Al1 B3 N4 (P-4m2, No. 115), uniaxial strain ε = -1.5% along [110] | DFT (PBEsol) | energy relative to the unstrained cell: 2.434 meV/atom | uniaxial stress, positive in tension: -6.795 GPa
Bi1 Br6 Li2 Na1 (R-3, No. 148), biaxially strained by +1.5% in the (0001) plane | PBEsol+D3 | energy relative to the unstrained cell: 1.665 meV/atom | mean in-plane stress, positive in tension: 0.637 GPa
Be1 Se1 (P4/nmm, No. 129), uniaxial strain ε = -0.5% along [100] | GFN1-xTB (tight binding) | energy relative to the unstrained cell: 0.146 meV/atom | uniaxial stress, positive in tension: -0.543 GPa
ordered Zn0.5Hg0.5Se0.5Te0.5 (P3m1, No. 156), +3% biaxial strain parallel to (001), zero out-of-plane strain | Stillinger-Weber (force field) | energy relative to the unstrained cell: 17.67 meV/atom | mean in-plane stress, positive in tension: 3.273 GPa